formula, system, method, remark, result
CH3-functionalized α-cristobalite SiO2(101) with 4.9 Si–CH3 sites/nm², surface Si atom (bonded to 3 O and C; 1.7 Å below the surface's top heavy atom; one of 4 alike), r²SCAN on r²SCAN+rVV10 geometries, -, "Bader charge of Si (ground state) 3.13 e; Bader charge of Si (with the core hole, counting its charge) 3.03 e"
β-Si3N4(0001) with 6.0 NH2 and 6.0 NH per nm², "surface Si atom (bonded to 3 N, and to S of the adsorbate; 1.4 Å below the adsorbate-free surface's top heavy atom) beside reacted atomic S (turned into H2NS (with NH2 from the slab, on Si)), coverage 0.67 per nm²", r²SCAN on r²SCAN+rVV10 geometries, other products may be lower, "Bader charge of Si (ground state) 2.98 e; Bader charge of Si (with the core hole, counting its charge) 2.62 e"
clean (100) surface of silicon with p(2×2) ordering of buckled dimers, "surface Si atom (bonded to 3 Si, and to Cl of the adsorbate; 0.4 Å below the adsorbate-free surface's top heavy atom; one of 4 alike) beside reacted GeCl4 (split into Cl2Ge (on Si) and 2 × Cl (on Si)), 0.85 nm⁻² coverage", r²SCAN on r²SCAN+rVV10 geometries, other products may be lower, "Bader charge of Si (ground state) 0.24 e; Bader charge of Si (with the core hole, counting its charge) -0.70 e; range of the initial-state Si 2p3/2 shifts over the like atoms (highest less lowest) 0.16 eV"
"clean NiSi(010) (Pnma setting, b the shortest axis)", "surface Si atom (bonded to 4 Ni and Si, and to I of the adsorbate; 0.1 Å above the adsorbate-free surface's top heavy atom) beside reacted SiH2I2 (split into SiH2 (on Ni and Si), I (on Ni) and I (on Si)), 0.89 nm⁻² coverage", r²SCAN on r²SCAN+rVV10 geometries, "the thin slab distorts; the surface is metastable, as it has a lower form; other products may be lower", "Bader charge of Si (ground state) 0.64 e; Bader charge of Si (with the core hole, counting its charge) -0.24 e"
sinoite (disilicon dinitride oxide), "hydrogen–nitrogen complex (H_i–N_O), defect charge of 0", r2SCAN, -, Bader charge of Si (mean over 2 atoms 3.5 Å from the defect's centre) 3.13 e; Bader charge of N (mean over 2 atoms 3.6 Å from the defect's centre) -2.31 e; Bader charge of Si (mean over 2 atoms 3.8 Å from the defect's centre) 3.13 e
"bare CoSi2(111), ending in a Si-Co-Si trilayer", "surface Si atom (bonded to 3 Co and 2 Si, and to O of the adsorbate; 0.1 Å above the adsorbate-free surface's top heavy atom) beside intact adsorbed hexafluoroacetylacetone (enol), coverage 0.91 per nm²", r²SCAN on r²SCAN+rVV10 geometries, -, "Bader charge of Si (ground state) 1.19 e; Bader charge of Si (with the core hole, counting its charge) 0.36 e"